Task: estimate the HSE result for cubic RhAl [P2₁3].
Answer: volume 13.6 A^3/atom

Q: What does LDA give for NiPdZn2As2 [P-4m2]?
A: The near-Fermi-level density of states (DOS, window half-width ≈ 0.4 eV) is 0.307 states/eV per atom.